Calculated properties

## InAl3AsSb3 [Amm2], neutral aluminum vacancy defect (next to 1 As and 3 Sb), 32-atom supercell, referenced to the pure elements
DFT-r2SCAN results
E_form: 3.26 eV

## Li3Tl2Br5 [C2/m], (010) surface, 6.3 Å film
PET-OMat-S (machine-learned potential) results
γ_surf: 0.16 J/m²

## CuHfP2 [P4/nmm], (100) facet, thickness t = 10.6 Å
r2SCAN+SOC results
γ_surf: 1.40 J/m²

## Ni2AuSn [I4/mmm]
DFT-HSE06 results
electronic density of states near the Fermi level (within about 0.2 eV): 0.337 states/eV per atom

## UBN [Cmcm], (100) facet, thickness t = 7.1 Å
PET-MAD-S 1.6 (machine-learned potential) results
γ_surf: 2.40 J/m²

## Ba2Pd4SnSb3 [C222], platinum replacing palladium (site 2 of 3), 1 out of 12
BEEF-vdW results
remark: doubtful: it includes the strain energy of another functional's geometry
ΔE_sub: 0.03 eV

## FeIr3 [Pm-3m]
DFT (LDA) results
remark: doubtful
largest atomic spin magnetic moment: 0.026 μ_B

## In2AsSb [C2/m]
DFT-r2SCAN results
enthalpy of formation: -0.09 eV/atom

## WPt8 [I4/mmm], palladium replacing platinum (next to 10 Pt and 2 W), 1 out of 24
DFT-HSE06 results
ΔE_sub: -0.03 eV

## YRh3P [I4mm], (100) surface, 7.9 Å film
SG4 results
work function Φ: 4.03 eV

## HfSnPtSe6 [Cm]
HSE06+D3 results
calculated Eg (direct): 1.790 eV

## Ba2AuCu3As4 [C222], phosphorus replacing arsenic (site 1 of 3), 1 out of 12
DFT-r2SCAN results
ΔE_sub: 0.12 eV

## Y2LuScO6 [P21/c], (010) facet, thickness t = 10.9 Å
DFT-r2SCAN results
γ_surf: 1.51 J/m²

## cinnabar (HgS) [P3221], Pd substituting for Hg, 1 in 12
PET-OMat-S (machine-learned potential) results
remark: doubtful: it includes the strain energy of another functional's geometry
ΔE_sub: 0.73 eV

## Mg4In3 [P63/m], silicon replacing indium, 8.33% Si-doped
DFT-r2SCAN results
lattice parameter a: 8.347 angstrom
unit-cell parameter c: 5.312 angstrom
mean distance between the dopant and its 12 nearest neighbours: 3.138 angstrom
change in average atomic volume: -0.124 %

## Ti3VCo4 [P4/mmm], (110) facet, thickness t = 8.3 Å
DFT-r2SCAN results
remark: doubtful
net magnetization: 0.25 μ_B/atom